DFT results

SevenNet-0 (machine-learned potential) run on NiCr2SnO6 (space group R3) finished: volume per atom = 10.9 Å3/atom
r2SCAN+D3(BJ) run on Zr2GeBiTe2 (space group P-4m2, No. 115) finished: heat of formation = -0.75 eV/atom
r2SCAN meta-GGA run on AlB2-type NbB2, (10-10)-plane biaxial strain: +2.4% finished: volume per atom = 9.6 Å3/atom
r2SCAN+D4 run on C6H2B2Cl2S4 (space group P-1), at 2 GPa finished: calculated minimum direct energy gap = 2.997 eV
DFT (PBEsol) run on MnTe (space group P63/mmc, No. 194), (0001)-plane biaxial strain: +1% finished: net magnetic moment μ = 0.00 Bohr magnetons per atom
LDA (VWN) run on Fe3TiHfSb2 (space group R3m, No. 160) finished: orientationally averaged effective hole mass (harmonic average) = 0.601 m₀
HSE06 hybrid DFT run on Zn3S2Se (space group P-4m2, No. 115) finished: calculated band gap = 2.87 eV
vdW-DF-cx run on PdCsO6Br (space group P312, No. 149), (11-20)-plane biaxial strain: +1.5% finished: volume per atom = 16.7 Å3/atom
HSE06 hybrid DFT run on L12 Pd3Ti, uniaxially strained by -1.2% along [111] finished: near-Fermi-level density of states (DOS, window half-width ≈ 0.2 eV) = 0.246 states/eV per atom, ⟨vF⟩ = 4.085 10⁵ m/s, ΔE vs. the undeformed cell = 2.379 meV atom⁻¹, axial stress under uniaxial loading (tensile positive) = -3.568 GPa
r2SCAN meta-GGA run on beta-V2Zn2O7 (space group C2/m, No. 12), shear strain of +5.4% between the [010] and [100] directions (remark: doubtful: the cells may differ in a second way, such as a distortion that only some of them made, so their differences needn't come from the stated change) finished: electron effective mass = 1.48 m₀
rev-vdW-DF2 run on AgC4N3 (space group Ima2, No. 46) finished: heat of formation = 0.47 eV/atom
optB88-vdW run on Co9CrV2 (space group P4/mmm, No. 123) finished: near-Fermi-level density of states (DOS, window half-width ≈ 0.4 eV) = 1.108 states/eV per atom